TiCoSi in P4/nmm, at 15 GPa
functional: HSE
cell volume per atom: 12 Å³/atom

LaAuSi in I-4m2
functional: r²SCAN
formation energy: -0.9 eV/atom

L11 PtPd in R-3m
functional: RPA@r2SCAN
formation energy: -0.1 eV/atom

Ni<sub>5</sub>Ge in C2/m
functional: HSE
computed E<sub>gap</sub>: 0.0 eV